DFT results

Within HSE06 hybrid DFT, the (101) surface of V8Pt in I4/mmm, tetragonal (5.7 Å film) is found to have a calculated energy gap of 0.0 eV. A neutral vacancy on the Mo sublattice (site 3 of 3) in Nb3Mo9Al4 in P-4m2, tetragonal (32-atom cell, from the pure elements) was studied in AM05 (remark: doubtful: it includes the strain energy of another functional's geometry), where its energy of formation equals 3.3 eV. The (11-20) surface of MgAs2O6 in P-31m (9.6 Å film) was studied in DFT (PBEsol), where its surface energy γ equals 1.3 J/m². Within DFT (PBEsol), the (11-20) surface of ScCuOS in R-3m, rhombohedral (5.4 Å film) is found to have a valence band maximum below the vacuum level of 4.3 eV. Within DFT (PBEsol), Rb3NiO2 in P42/mnm, tetragonal (remark: doubtful) is found to have a degree of spin polarisation around EF of -98.22 %. Within HSE06 hybrid DFT, Mn4CuAl5 in P4/mmm, tetragonal (remark: doubtful: it includes the strain energy of another functional's geometry) is found to have an E_form of 0.0 eV per atom. Within mBEEF, C substituting for N (next to 2 Al and 2 Ga) in GaAl2N3 in P31m (1 in 18) is found to have a total spin moment ms of the cell of 1 μ_B and a maximum atom-resolved spin moment of 0.322 μ_B. Within optB86b-vdW, a Sb-for-As substitution (site 3 of 6) in InGa7P2As6 in Cm, monoclinic (1 in 12) (remark: doubtful: it includes the strain energy of another functional's geometry) is found to have an energy of substitution of 0.5 eV. A Bi-for-Cd substitution (site 3 of 3) in MgCd5Te6 in P2, monoclinic (1 in 10) was studied in mBEEF (remark: doubtful: it includes the strain energy of another functional's geometry), where its energy of substitution equals 2.2 eV. A Pd-for-Cu substitution in L12-ordered Au3Cu (25% Pd) was studied in OFR2, where its DOS near EF (about ±0.4 eV) equals 0.305 states/eV per atom. The (110) surface of MgLa3Al2 in P4/mmm, tetragonal (5.3 Å film) was studied in r2SCAN meta-GGA, where its DOS near EF (about ±0.2 eV) equals 1.007 states/eV per atom. Within PBEsol+U, a Ni-for-Zn substitution in ilmenite-type zinc metatitanate in R-3, rhombohedral (12.5% Ni) is found to have a total spin moment ms of the cell of 2 μ_B and a maximum atom-resolved spin moment of 1.709 μ_B. The (010) surface of Sn2Ge3Se4Te in Cm (8.2 Å film) was studied in HSE06 hybrid DFT, where its average nearest-neighbor distance equals 2.601 Å, its film thickness t from the outermost nuclear positions equals 6.568 Å and its minimum distance between any two atoms equals 2.399 Å. Within DFT (PBEsol), a neutral Se-on-Nb antisite in NbNi2Te2Se in P-1 (36-atom cell) is found to have a DOS near EF (about ±0.4 eV) of 0.623 states/eV per atom. The (110) surface of V2Ni3 in Cmcm (8.3 Å film) was studied in r2SCAN meta-GGA, where its calculated energy gap equals 0.0 eV. Within SOGGA, a neutral Ge self-interstitial in Ge7Si in Pm, monoclinic (64-atom cell, Ge-rich) (remark: doubtful: it includes the strain energy of another functional's geometry) is found to have an energy of formation of 2.4 eV. The (100) surface of PtSbSe in Pmn21, orthorhombic (10.2 Å film) was studied in r2SCAN+D3(BJ), where its surface energy γ equals 0.9 J/m². Within optB86b-vdW, the (001) surface of MnZrS3 in P21/m, monoclinic (14.4 Å film) is found to have a work function Φ of 5.2 eV. Within PET-OMat-S (machine-learned potential), Nb2WRh3Al6 in Cmmm, orthorhombic is found to have an atomic volume of 15 Å3/atom. The (010) surface of Ba2AuN2 in C2/c, monoclinic (8.5 Å film) was studied in DFT (PBEsol), where its work function Φ equals 2.0 eV. Within r2SCAN meta-GGA, Al4GaP2As3 in Cm, monoclinic (remark: doubtful) is found to have a me* of 0.33 m_e. The (110) surface of Rh4PtGa5 in P4/mmm, tetragonal (6.2 Å film) was studied in DFT-LDA, where its DOS near EF (about ±0.2 eV) equals 0.516 states/eV per atom. The (010) surface of HPbOI in Pnma, orthorhombic (6.3 Å film) was studied in r2SCAN meta-GGA, where its calculated energy gap equals 3.2 eV. Within HSE06 hybrid DFT, a Pb-for-Lu substitution in fergusonite lutetium niobate in C2/c, monoclinic (1 in 4) (remark: doubtful: a missing or small moment may come from starting with too little spin, or none) is found to have a calculated widest gap in the density of states around EF of 2.835 eV and a calculated E_LUMO − E_HOMO of 0.000 eV.